amorphous Ga-Zn-O with Ga:Zn = 1:5, O atom (bonded to 4 Zn; 2.75 Å from the defect) at interstitial H (charge -1; as H on metal; nearest metals Zn at 1.6 Å, Zn at 1.6 Å, Zn at 2.8 Å, Zn at 2.9 Å and Zn at 3.2 Å) by r²SCAN (remark: such values missed their lab check; a learned potential made the glass; usually not the lowest form at this charge; includes a lasting rearrangement of the glass) → ¹⁷O quadrupolar coupling constant C_Q -2.66 MHz, quadrupolar asymmetry 0.30
ordered Hf₀.₅Zr₀.₅O₂ [Pc], Al–N complex (Al_Hf–N_O), polar orthorhombic phase, Hf and Zr in alternate (001) planes, charge +1, spin 1/2, on the O site with 2 Hf and 1 Zr at a mean 2.11 Å, about C1 symmetry, nucleus: N with 1 O at 1.40 Å, 1 Al at 1.93 Å and 1 Zr at 2.36 Å, part of the defect and with the most spin by HSE06 → p-orbital spin population in the atom's PAW sphere 0.547 electrons
bare GaN(10-10), surface Ga atom (bonded to H and 3 N; 0.1 Å above the adsorbate-free surface's top heavy atom; one of 2 alike) beside reacted trisilylamine (split into H7NSi3 (on N) and 2 × H (on Ga)), coverage 1.01 per nm² by PBEsol ΔSCF on r2SCAN+rVV10 geometries (remark: its lab check passed, but had no case like this; other products may be lower) → Ga 2p3/2 core-level shift with respect to the substrate line 0.34 eV
amorphous InGaZnO_x (In/Ga/Zn molar ratio 1/3/2), O atom (neighbours Ga at 1.81 Å (which has 4 O), Ga at 1.82 Å (3 O); 3.04 Å from the defect) at an O vacancy with one H 3.6 Å away (charge 0; as H on metal; the missing O was bonded to 1 Ga and 3 Zn; the metals nearest to the vacant site are Zn at 1.4 Å, Ga at 1.8 Å, Ga at 3.2 Å, Zn at 3.4 Å and Ga at 3.6 Å) by r²SCAN (remark: not checked against measurements; a learned potential made the glass; this form is never the stable one in HSE06) → Fermi contact coupling A_iso of ¹⁷O -13.0 MHz, oxygen-17 principal hyperfine parameter A of smallest magnitude -2.6 MHz, ¹⁷O HFC tensor principal value of intermediate magnitude -2.9 MHz, ¹⁷O hyperfine principal value (largest in magnitude) -33.5 MHz
reaction MoH2Cp2* → MoHCp2* + H* on Mo(321) precovered with 10.8 O per nm², 1.67 nm² cell by r2SCAN+rVV10//rev-vdW-DF2 (remark: the same calculation in rev-vdW-DF2 missed its lab check on clean surfaces' barriers; no saddle, as the path falls straight to the products; the top lies below the separated reactants or products) → E_max of the proposed path vs. gas-phase reactant -1.90 eV
amorphous InGaZnO_x (In/Ga/Zn molar ratio 2/3/1), O atom (neighbours Ga at 1.86 Å (which has 4 O), Zn at 2.15 Å (5 O), In at 2.19 Å (5 O), In at 2.23 Å (6 O); 3.33 Å from the defect) at an O vacancy (charge 0; the missing O was bonded to 2 In and 2 Ga; nearest metals Ga at 1.7 Å, In at 1.9 Å, Ga at 2.6 Å, In at 2.7 Å and Ga at 3.6 Å) by LAK with a full core hole on r2SCAN geometries (remark: such values missed their lab check; a learned potential made the glass) → ΔE_onset (O K-edge XAS, relative to the same atom without the defect) 0.19 eV, O K-edge XAS centroid shift vs. the same atom in the defect-free structure 0.11 eV
vacancy-compensated La-doped Pca2₁ HfO₂, La on 6.25% of cation sites and vacancies on 1.56% of O sites, (111) film at +2% biaxial strain, one quasi-random Hf30La2O63 cell, uniform polarization reversal with the polar and spacer layers swapping roles by r2SCAN+rVV10 (remark: not checked against measurements) → energy difference between the reversed and initial states at fixed dopant positions 15.6 meV per formula unit, spontaneous polarization Ps (half the switched charge along c) 39.5 μC/cm², out-of-plane spontaneous polarisation 22.4 μC/cm²
gas-phase oxygen atom transfer (OAT) reaction of CuI with N₂O forming CuOI and N₂ by PBE0-D3(BJ)//ωB97X-D3(BJ) (remark: the same calculation in ωB97M-V missed its lab check on activation energies; a far lower saddle may exist) → enthalpy of the activated complex at 298 K relative to the separated-reactant asymptote (triplet route, elementary step 2 of 2) 146.4 kJ/mol